Computed values

DFT (r2SCAN) predicts that rock-salt TiN (Fm-3m) has a formation energy of -1.94 eV per atom. Experimentally, it has a formation enthalpy of -80.5 kcal/mol, or -1.75 eV/atom (face-centred cubic). r²SCAN+rVV10 predicts that KZnAs (#187) has a formation energy of -0.58 eV per atom. DFT (r2SCAN) gives ScZrN₂ (#123) a formation energy of -2.11 eV per atom. DFT (r2SCAN) predicts that LuAgV2Te4 (P21/m) has a formation energy of -0.79 eV per atom. DFT (r2SCAN) predicts that Mn₂PN₃ (#36) has a formation energy of -0.68 eV per atom. DFT (r2SCAN) gives 2H-CuGaO₂ a formation energy of -1.49 eV per atom. r²SCAN+rVV10 predicts that CsKSn₂S₃ (#155) has a formation energy of -0.87 eV per atom. r²SCAN+U predicts that Sr₃Ni₂O₆ (#167) has a formation energy of -2.21 eV per atom. r²SCAN+rVV10 predicts that Cd₂SbAs (#29) has a formation energy of -0.11 eV per atom. r²SCAN+rVV10 gives TiTaS₄ (#10) a formation energy of -1.37 eV per atom. hybrid DFT (HSE06) gives cubic BaTiO₃ (#221) a formation energy of -3.22 eV per atom. Measurements on BaTiO3 (P4mm) find a formation enthalpy of -1659.8 kJ/mol (298 K). hybrid DFT (HSE06) gives Ba₄SrO₅ (#139) a formation energy of -2.58 eV per atom. hybrid DFT (HSE06) predicts that Zn2Be3Si5N10 (Pna21) has a formation energy of -1.11 eV per atom. DFT (r2SCAN) predicts that Sr₂TiTaO₆ (#87) has a formation energy of -3.34 eV per atom. r²SCAN+rVV10 gives Sr₄Ca₂Cd₃Sb₆ (#6) a formation energy of -0.98 eV per atom. DFT (r2SCAN) predicts that HgGe₂₂P₆H₆ (#148) has a formation energy of 0.06 eV per atom. DFT (r2SCAN) gives CsTi3GeBi4 (P6/mmm) a formation energy of -0.37 eV per atom. r²SCAN+U predicts that NiMnCr₂O₆ (#146) has a formation energy of -1.99 eV per atom. DFT (PBEsol) predicts that Zr₄InB₇ (#164) has a formation energy of -0.96 eV per atom. r²SCAN+rVV10 gives CaP₃NOF₁₈ (#1) a formation energy of -2.75 eV per atom. DFT (r2SCAN) predicts that Be₂(BO₃)(OH)·H₂O (#1) has a formation energy of -2.13 eV per atom. DFT (r2SCAN) gives Hf₄IrPt₃Sn₄ (#215) a formation energy of -1.02 eV per atom. DFT (r2SCAN) predicts that HgZnI₄ (#110) has a formation energy of -0.54 eV per atom. DFT (r2SCAN) gives BaPd₂As₂ (#123) a formation energy of -0.85 eV per atom.